DFT results

[r2SCAN] tetragonal NiRh4 in I4/mmm, #139: lattice constant a = 2.678 Å, lattice constant c = 18.27 Å, density = 11.92 g/cm³, mean distance to the nearest neighbour = 2.605 Å, shortest distance between two atoms = 2.556 Å
[r2SCAN] hexagonal elemental bismuth in P6_3/mmc, #194: lattice constant a = 5.406 Å, lattice constant c = 7.114 Å, density = 7.711 g/cm³, mean distance to the nearest neighbour = 3.034 Å, shortest distance between two atoms = 3.034 Å; vs observed: Bi (R-3m): density 9747 kg/m³ (293 K)
[r2SCAN] rhombohedral ordered HfGa0.5Al1.5 in R-3m, #166, Zr_{Hf}, 1 in 8: lattice constant a = 5.256 Å, lattice constant c = 12.74 Å, mean distance from the doped site to its 16 nearest neighbours = 3.110 Å, change in volume per atom = 0.349 %
[r2SCAN] Sc2SbTe in R-3m, Zr substituting for Sc, 1 in 14: lattice constant a = 4.154 Å, lattice constant c = 20.51 Å, mean distance from the doped site to its 6 nearest neighbours = 2.964 Å, change in volume per atom = -0.038 %
[r2SCAN] trigonal ordered In0.5Ga0.5As0.25Sb0.75 in P3m1, #156, Te_{As}, 1 in 4: lattice constant a = 4.454 Å, lattice constant c = 14.52 Å, change in volume per atom = 2.233 %
[r2SCAN+D3(BJ)] 4H-plumbous iodide in P6_3mc, #186, Bi_{Pb}, 12.5% Bi: lattice constant a = 4.647 Å, lattice constant c = 13.91 Å, mean distance from the doped site to its 6 nearest neighbours = 3.215 Å, change in volume per atom = 0.784 %
[r2SCAN] trigonal AlZnMg in P31m, #157: lattice constant a = 6.781 Å, lattice constant c = 3.949 Å
[r2SCAN] monoclinic Ga7As6Sb in Cm, #8, Ge_{As} (site 1 of 3), 1 in 12: lattice constant a = 7.034 Å, lattice constant b = 28.44 Å, lattice constant c = 4.048 Å, mean distance from the doped site to its 4 nearest neighbours = 2.431 Å, change in volume per atom = 0.079 %